At the Ziman's formula (on r²SCAN's electron-phonon coupling, with PBEsol's spin-orbit correction) level, Rh2SnY2 in #15 shows a rise of the phonon-limited resistivity with temperature at 300 K in r2SCAN, with any correction for spin-orbit coupling of 0.350 % per K.
At the r²SCAN+D4 level, P4S3 in #62 shows a formation energy of -0.15 eV per atom. When P4S3 (A) is measured, the formation enthalpy is -53.5 kcal/mol (298 K).
At the r2SCAN meta-GGA level, La5Zn2 in #15 (spin-restricted) shows a formation energy of -0.18 eV per atom.
At the r2SCAN meta-GGA level, the BiLi3S3 (0001) surface in #148 shows an ionization energy of 4.75 eV.
At the DFT (PBEsol) level, La2MgGeO6 in P21/c shows a volume of 11.7 Å³ per atom.
At the derived from AMSET without the carriers' screening of phonons (r²SCAN's bands fitted to HSE06's, with spin-orbit coupling), and from the phonons' Boltzmann equation (r²SCAN) level, InNaTe4Zn2 in #121 shows a peak figure of merit with holes at 600 K for the lattice scaled from 300 K of 0.463.
According to r2SCAN meta-GGA, Ti4CuO2 in Cmcm (wavelength: 633, thickness: 10) has a yellowness b* of 1, a chroma C* of 1, a share of sunlight that a flat surface absorbs of 42 %, a transmittance of daylight through a film 10 nm thick of 22 %, a width of the hyperbolic range of photon energy of 0.00 eV and a contrast of the reflectance between polarisations at 633 nm of 2 points.
At the r²SCAN+U level, MnO4V in #74 (remark: without scattering by spins) shows a lattice thermal conductivity along a at 300 K by the Boltzmann equation in r2SCAN+U of 18.03 W/(m K), a lattice thermal conductivity along b at 300 K by the Boltzmann equation in r2SCAN+U of 14.38 W/(m K), a lattice thermal conductivity along c at 300 K by the Boltzmann equation in r2SCAN+U of 4.55 W/(m K), a lattice thermal conductivity in its best direction at 300 K by the Boltzmann equation in r2SCAN+U of 18.03 W/(m K) and a mean lattice thermal conductivity with one isotope of each element at 300 K by the Boltzmann equation in r2SCAN+U of 12.33 W/(m K).
At the r²SCAN+rVV10 level, the As16S17 (010) surface in #1 shows a surface energy of 0.15 J/m².
At the rev-vdW-DF2 level, AsLaTe in #62 shows a density of 6.68 g/cm³ and an energy above competing phases of -71 meV/atom.
At the r²SCAN, of the electrons alone, at long wavelengths level, Al2CaO16Si6 in #1 shows a birefringence of 0.021 and a refractive index of 1.520.
At the the bands' velocities (r²SCAN, with PBEsol's spin-orbit correction) level, Zr3SnN in Cmcm shows a plasma energy in r2SCAN, with any correction for spin-orbit coupling of 3.36 eV.
At the r2SCAN meta-GGA level, GeO8Zr3 in #121 shows a lattice thermal conductivity in its best direction at 300 K by the Boltzmann equation in r2SCAN of 4.87 W/(m K).
At the r2SCAN meta-GGA level, Ge6Mn6Nd in #191 shows a formation energy of -0.24 eV per atom.
At the r2SCAN meta-GGA level, the (10-11) surface of ScRu6P4 in P-6m2 shows a surface energy of 2.09 J/m².
At the r2SCAN meta-GGA level, Zr5In3 in P63/mcm shows a magnetic moment of 0.00 μB per atom.
At the r²SCAN, with independent particles level, AgCu7 in #47 shows a film's extinction coefficient k at 193 nm of 1.56, a film's refractive index n at 193 nm of 1.07 and a thickness for an optical density of 3 at 193 nm of 72 nm.
At the G0W0 with spin-orbit coupling level, La2Zn2O5 in Pnma shows a theoretical band gap of 3.83 eV.
According to r2SCAN meta-GGA, B3CsGeO7 in #33 has a formation energy of -2.40 eV per atom.
According to r2SCAN meta-GGA, Fe2HgSc6 in #71 has a formation energy of -0.14 eV per atom.
At the Meep, on r²SCAN with the gap of HSE06 level, chalcopyrite CuGaTe2 (gap: HSE06, wavelength: 420, period: 116, width: 35, height: 172) shows a wire grid's extinction ratio at 420 nm of 22.4 dB and a wire grid's transmittance at 420 nm of 68 %.
According to r2SCAN meta-GGA, CFe2Mn3Si in #63 has a largest atomic moment of 3.33 μB, a magnetisation of 0.00 T, a size of the spin polarisation at Fermi level of 0.00 % and a lead of parallel spins over the best other order of -68 meV per magnetic atom.
According to r2SCAN meta-GGA, the (100) surface of TmP in Fm-3m has a surface energy of 0.87 J/m².
At the HSE06, on the structure from r²SCAN+rVV10 level, AsCdGaS in #31 shows an electronic permittivity in HSE06 of 7.54.